DFT results

| Formula | Case | Theory | Remark | Relative enthalpy at 298 K (vs. separated reactants) [kJ/mol] |
|---|---|---|---|---|
| the reactant complex of the gas-phase silylation NiCl2 + SiHCl3 → Ni(SiCl3)Cl + HCl | triplet | PW6B95-D3(BJ)//ωB97X-D3(BJ) | not checked against measurements | -31.6 |
| the reactant complex of the gas-phase abstraction Cu(Me-amd) + OH → Cu(CH3NC(CH3)NCH2) + H2O | doublet; Me-amd: N,N'-dimethylacetamidinate | r²SCAN-D4//ωB97X-D3(BJ) | not checked against measurements | -321.6 |
| the reactant complex of the gas-phase abstraction W(CH3)6 + NH2 → W(CH2)(CH3)5 + NH3 | doublet | PBE0-D3(BJ)//ωB97X-D3(BJ) | not checked against measurements | -72.2 |
| pre-reaction complex of the gas-phase protolysis Ta(CH3)3Cl2 + PH3 → Ta(CH3)2(PH2)Cl2 + CH4 | singlet | r²SCAN-D4//ωB97X-D3(BJ) | not checked against measurements | 1.4 |
| the reactant complex of the gas-phase abstraction MoH2(EtCp)2 + OH → MoH2(cyclo[C(CH2CH2)CHCHCHCH])(EtCp) + H2O | doublet | ωB97M-V//ωB97X-D3(BJ) | not checked against measurements | -137.2 |
| reactant complex of the gas-phase protolysis TiCp(OH)Cl2 + H2O → TiCp(OH)2Cl + HCl | singlet | PBE0-D3(BJ)//ωB97X-D3(BJ) | not checked against measurements | -34.9 |
| reactant complex of the gas-phase abstraction Cu(P(CH3)3)(acac) + Cl → Cu(CH3C(O)CHC(CH2)O)(P(CH3)3) + HCl | doublet; acac: acetylacetonate | PW6B95-D3(BJ)//ωB97X-D3(BJ) | not checked against measurements | -236.8 |
| pre-reaction complex of the gas-phase protolysis MoO2(OH)Cl + H2O → MoO2(OH)2 + HCl | singlet | r²SCAN-D4//ωB97X-D3(BJ) | not checked against measurements | -36.3 |
| encounter complex in the gas-phase silyl-transfer reaction between MoBr4 and SiHCl3 yielding Mo(SiCl3)Br3 and HBr | triplet | PBE0-D3(BJ)//ωB97X-D3(BJ) | not checked against measurements | -8.6 |
| product-side complex on the gas-phase ligand-exchange pathway from Rh(CH2CHCH2)3 + TiCl4 to Rh(CH2CHCH2)2Cl + Ti(CH2CHCH2)Cl3 | singlet | r²SCAN-D4//ωB97X-D3(BJ) | not checked against measurements | -5.6 |
| prereaction complex for the ligand exchange AlH(C2H5)(CH3)(g) + Zn(C2H5)2(g) → AlH(C2H5)2(g) + Zn(C2H5)(CH3)(g) | singlet | PW6B95-D3(BJ)//ωB97X-D3(BJ) | not checked against measurements | -95.6 |